[GAM] MoWSe6 (C2/m): excess enthalpy over a mechanical mixture of Im3̄ WSe₃ and Im3̄ MoSe₃ = 0.976 meV per atom
[GAM] Mo₃WSe₁₂ (R3̄, no. 148): excess enthalpy over a mechanical mixture of Im3̄ WSe₃ and Im3̄ MoSe₃ = 0.721 meV per atom